We ran rev-vdW-DF2 on C in place of one Ru atom 2.1 Å below the Al/Ru-terminated RuAl(110) surface (C relaxes off the site) and found that its perpendicular height of carbon measured from the outermost atoms of the clean surface is -0.80 Å, its distance of C from the ideal lattice position is 2.36 Å, its minimum C–Ru interatomic distance is 1.93 Å, its minimum C–Al interatomic distance is 2.00 Å, its QTAIM charge of C is -1.35 e and its greatest distance moved by a host atom is 0.72 Å. We ran DFT-r2SCAN on the V_Si–B_Si pair in 4H-silicon carbide (hh configuration (hexagonal Si site + hexagonal Si site), total magnetic moment 1 μB for q = 0 and 0 μB for q = -1) (remark: the same atoms are lower as another defect; may be a broken-symmetry spin state; the spin is unsure; such energies were too low in their lab check) and found that its vertical emission energy for radiative capture of an electron by the defect in charge state 0 is 1.55 eV, its vertical defect-to-conduction-band transition energy, initial charge -1 is 2.30 eV, its vertical PL energy, valence band hole captured by the defect at q = -1 is 0.30 eV and its vertical absorption energy for exciting a valence band electron to the defect at charge 0 is 1.06 eV. We ran DFT (LDA) on Ca-substituted polar orthorhombic Hf₀.₅Zr₀.₅O₂ with Ca on 3.12% of cation sites and 1.56% of the O sites vacant to compensate it ((001) film, -3% biaxial strain, Zr₁₆Hf₁₅CaO₆₃ SQS cell, homogeneous polarization switching via Pbcm with O crossing the cation planes) (remark: not checked against measurements) and found that its switching barrier Eb is 117.9 meV per formula unit, its ΔE between final and initial polarization states, E_final − E_initial, with dopants kept on their original sites is 0.8 meV per formula unit and its Psp (half the switching charge along c) is 66.0 μC/cm2. When H₂* dissociation to 2 H* on Ru(0001) pre-covered with 13.8 H atoms/nm² (surface cell area 1.02 nm²) is calculated with harmonic transition-state theory on optB88-vdW//rev-vdW-DF2 (remark: the same calculation in rev-vdW-DF2 missed its lab check on clean surfaces' barriers), the 300 °C reverse rate constant per site at unit coverages, log10(k/s⁻¹) is 7.2 and the log₁₀ of the reaction probability per gas-surface collision at 300 °C, without blocking by the layer is -0.6. When gaseous MgH(NMe2) (name: (dimethylamido)hydridomagnesium) is calculated with CCSD(T)//ωB97X-D3(BJ) (remark: not checked against measurements), the ionisation energy (vertical) is 7.60 eV, the first adiabatic ionization energy is 7.35 eV, the adiabatic electron affinity is 0.29 eV and the vertical detachment energy of the anion is 0.83 eV. When SiI₄* ⟶ SiI₃* + I* at the Ni-terminated (100) facet of δ-phase Ni₂Si (lattice constants b < a < c) is calculated with harmonic transition-state theory on RPBE//rev-vdW-DF2 (remark: the saddle has no imaginary mode on a rigid slab; the barrier may be too low, as DFT didn't follow the whole path; it probably has a faster way to split; the saddle is mainly another motion than the bond's breaking), the 200 °C forward rate constant, log10(k/s⁻¹) is 12.1, the 300 °C forward rate constant, log10(k/s⁻¹) is 12.2, the 400 °C forward rate constant, log10(k/s⁻¹) is 12.2, the 300 °C reverse rate constant per site at unit coverages, log10(k/s⁻¹) is -4.3 and the log₁₀ of the surface reaction probability per collision from the gas phase at 300 °C is -0.2. We ran PBE0-D3(BJ) on r²SCAN+rVV10 geometries on one Kr atom in a-HfSiO₄ (remark: not checked against measurements; a learned potential made the glass; in some cells the top is approximate, as no saddle converged) and found that its gas permeation barrier, taken as the maximum insertion energy along the easiest path through the glass with respect to the free gas (median of 5 supercells) is 2.67 eV and its energy barrier for diffusion along the easiest path through the glass (highest point minus lowest-energy site, median of 5 supercells) is 2.44 eV. We ran DFT-r2SCAN on Ru substituting for Si at the Σ11 (113)[1-10] symmetric tilt grain boundary in fluorite CoSi2 (substituting on the most compressed Si site, one solute atom per 0.94 nm²) (remark: not checked against measurements) and found that its bulk-to-segregation-site energy difference for the solute, substitutional in bulk CoSi₂ as reference (negative = exothermic segregation) is -0.24 eV.